First-principles data

With r²SCAN, we obtain for Ga3 Ge2 La3 Ru1 (No. 189) an enthalpy of formation of -0.76 eV/atom.
With r2SCAN+U, we obtain for Ag1 Bi1 Cu2 F8 (No. 97) an enthalpy of formation of -2.01 eV/atom.
With r2SCAN+rVV10, we obtain for Cs4 H6 Pt1 (No. 229) an enthalpy of formation of -0.34 eV/atom.
With r²SCAN, we obtain for Y2MgGa9 (P4/mmm) an enthalpy of formation of -0.36 eV/atom.
With r2SCAN+rVV10, we obtain for Am2 Cl8 Rb1 (No. 12) an enthalpy of formation of -2.20 eV/atom.
Calculations on CaHf(PO4)2 (C2/m) with r²SCAN yield an enthalpy of formation of -3.05 eV/atom.
With r2SCAN+rVV10, we obtain for La4 S7 Y1 (No. 8) an enthalpy of formation of -2.49 eV/atom.
Calculations on La1 Li3 Sb2 (No. 164) with r²SCAN yield an enthalpy of formation of -1.03 eV/atom.
With r²SCAN, we obtain for Ac1 Ca1 O6 Re1 (No. 149) an enthalpy of formation of -2.71 eV/atom.
Calculations on Na2 Ni1 O6 Te1 (No. 163) with r2SCAN+U yield an enthalpy of formation of -1.42 eV/atom.
Calculations on TlPbBiS3 (P21/m) with r2SCAN+rVV10 yield an enthalpy of formation of -0.55 eV/atom.
With r²SCAN, we obtain for Fe1 La4 S10 Sb2 (No. 57) an enthalpy of formation of -1.64 eV/atom.
With r2SCAN+rVV10, we obtain for Cu2O(SeO3)2 (Pba2) an enthalpy of formation of -0.67 eV/atom.
With r²SCAN, we obtain for Ca1 Na2 S4 U1 (No. 119) an enthalpy of formation of -1.88 eV/atom.
Calculations on Al2 Au4 Y1 Zn1 (No. 166) with r²SCAN yield an enthalpy of formation of -0.55 eV/atom.
Calculations on Cr2 Fe1 V1 (No. 216) with r²SCAN yield an enthalpy of formation of 0.06 eV/atom.
With r²SCAN, we obtain for MnNiRhZn (F-43m) an enthalpy of formation of -0.37 eV/atom.
Calculations on Ni15Zn4Al (P4/mmm) with r²SCAN yield an enthalpy of formation of -0.17 eV/atom.
With r2SCAN+U, we obtain for O5 Sc1 Ti2 (No. 9) an enthalpy of formation of -3.45 eV/atom.
Calculations on Br6 Cs2 Rh1 (No. 225) with r2SCAN+rVV10 yield an enthalpy of formation of -1.20 eV/atom.
Calculations on C1 Sc5 Se5 (No. 12) with r²SCAN yield an enthalpy of formation of -1.71 eV/atom.
Calculations on Ba3 Cu1 Pd3 (No. 12) with r²SCAN yield an enthalpy of formation of -0.46 eV/atom.
With r2SCAN+U, we obtain for As1 Ni1 O2 (No. 166) an enthalpy of formation of -0.90 eV/atom.
With r²SCAN, we obtain for Ta2VCr3 (R-3m) an enthalpy of formation of -0.03 eV/atom.